When tetrakis(dimethylamido)hafnium adsorbed on a full inhibitor layer of acetic acid (bound by AcOH + OH* → C2H3O2* + H2O; 6.7 per nm²), less one molecule per cell, on amorphous HfO2 surface bearing 6.7 OH groups per nm² (1.19 nm² cell) is calculated with ωB97M-V//r2SCAN+rVV10 (remark: not checked against measurements; one patch of a glass that a learned potential made), the molecular adsorption energy (negative if bound) is -1.39 eV.
We ran optB88-vdW//r2SCAN+rVV10 on MoOCl4 adsorbed on NH-terminated TiN(111) (a full NH monolayer on the sites of the next N layer) (0.93 nm² cell) (remark: not checked against measurements; crowded by its periodic images; the adsorbed molecule is an ion) and found that its molecular adsorption energy (negative if bound) is -2.58 eV.
We ran optB88-vdW//r2SCAN+rVV10 on (cyclopentadienyl)tris(dimethylamido)hafnium adsorbed on a full inhibitor layer of (dimethylamino)dimethyl(octyl)silane (bound by SiMe2(nOct)(NMe2) + H* → SiC10H23* + C2H7N; 2.8 per nm²), less one molecule per cell, on amorphous SiO2 surface bearing 4.1 OH groups per nm² (1.45 nm² cell) (remark: not checked against measurements; a better pose may have been missed; one patch of a glass that a learned potential made; the reference layer relaxed to a lower form; the slab has a lower form) and found that its molecular adsorption energy (negative if bound) is -1.22 eV.
We ran optB88-vdW//r2SCAN+rVV10 on (cyclopentadienyl)tris(dimethylamido)zirconium adsorbed on a full inhibitor layer of aniline (bound by aniline → C6H6N* + ½ H2; 2.7 per nm²), less one molecule per cell, on clean W(110) (1.48 nm² cell) (remark: not checked against measurements) and found that its molecular adsorption energy (negative if bound) is -1.43 eV.